Simulation summary

crystal	symmetry	case	functional	remark	result	observed
ZrTiSi2	Pmn21	-	PBE	-	electronic density of states near the Fermi level (within about 0.4 eV) 0.384 states/eV per atom	-
In2GaAlO6	R3	neutral O vacancy (site 1 of 2), 40-atom cell, from the pure elements	PBEsol	-	E_f 4.62 eV	-
monoclinic yttrium niobate	P2₁	-	PBE	-	average electron effective mass 1.97 m_0	-
Zn6P3I2Cl	-	sheet	PBEsol	doubtful	conduction band minimum below the vacuum level 3.15 eV	-
zinc blende indium(III) arsenide	F-43m	N-on-As substitution (N_As), 1 out of 16	PBE	-	substitutional energy 1.54 eV	-
rhombohedral K₄ZnPAs	R3m	(11-20) slab, 8.5 Å thick film	PBEsol	-	ionisation energy 2.87 eV	-
GaCo	-	thin film exposing the (110) face, thickness of about 12 Å, with substitution of the outermost Ga by Hf	PBE	-	workfunction 4.14 eV	-
rhombohedral GaAlNP	R3m	(11-20) slab, 3.5 Å thick film	WC	-	conduction band minimum below the vacuum level 3.49 eV	-
PtNiCu2	Pmm2	-	EAM (force field)	without LO-TO splitting	ω_max(Γ) 280 cm-1	-
Hg	P6/mmm	(11-20) surface, 11.2 Å film	PBEsol	-	workfunction 4.18 eV	Hg (solid, R-3m): work function 4.49 eV (83 to 234 K, photoelectric threshold)
hexagonal ordered Si₀.₅Sn₀.₅	P-6m2	-	PBE	-	enthalpy of formation 0.14 eV per atom	-
trigonal magnesium germanium nitride	P3m1	(11-20) slab, 6.4 Å thick film	HSE06@PBE	-	ionisation energy 5.96 eV	-
orthorhombic ordered Sn₀.₅Ge₀.₅S	Pmc2₁	atomically thin sheet, 4L	rev-vdW-DF2	doubtful	conduction band minimum below the vacuum level 3.36 eV	-
MgCdZnO3	Imm2	Sb substituting for Cd, 1 in 5	PBEsol	-	calculated widest band gap in the vicinity of the Fermi level 1.044 eV; calculated HOMO-LUMO energy gap ΔEHL 0.000 eV	-
Na4BiSb3Se8	R-3m	-	PBE	-	atomic volume 26.6 Å³ per atom	-
trigonal Sn₂SiGe₃	P3m1	-	LDA	-	electronic density of states near the Fermi level (within about 0.4 eV) 0.064 states/eV per atom	-
ε-GaTe	P-6m2	sheet, 2 layers	rev-vdW-DF2	doubtful	conduction band minimum below the vacuum level 4.20 eV	-
orthorhombic Sn₂MgO₃	Cmme	atomically thin sheet, 1-layer	rev-vdW-DF2	-	calculated band gap Eg 2.07 eV	-
trigonal ZrTa₂C₃	P-3m1	neutral interstitial H atom (Hᵢ), 36-atom supercell	PBEsol	-	electronic density of states near the Fermi level (within about 0.4 eV) 0.277 states/eV per atom	-
orthorhombic antimony selenoiodide	Pnma	-	PBE+D3(BJ)	-	enthalpy of formation -0.48 eV per atom	formation enthalpy -22.3 kcal/mol (vapour pressure measurement)
rhombohedral ordered Si₀.₅Ge₀.₂₅Sn₀.₂₅	R3m	-	LDA	-	electronic density of states near the Fermi level (within about 0.4 eV) 0.097 states/eV per atom	-
trigonal WSTe	P3m1	neutral Te monovacancy (V_Te) (site 3 of 4), 36-atom supercell	PBE+D3(BJ)	doubtful	electronic density of states near the Fermi level (within about 0.4 eV) 0.108 states/eV per atom	-
trigonal ordered Sn₀.₁₂₅Ge₀.₇₅Si₀.₁₂₅	P3m1	Al-on-Sn substitution (Al_Sn), 1 out of 4	r²SCAN+rVV10	doubtful: it includes the strain energy of another functional's geometry	substitutional energy -0.28 eV	-
hexagonal Y₂SSe₂	P-6m2	(11-20) slab, 4.4 Å thick film	MACE-MPA-0 (machine-learned potential)	-	specific surface energy 0.48 J/m²	-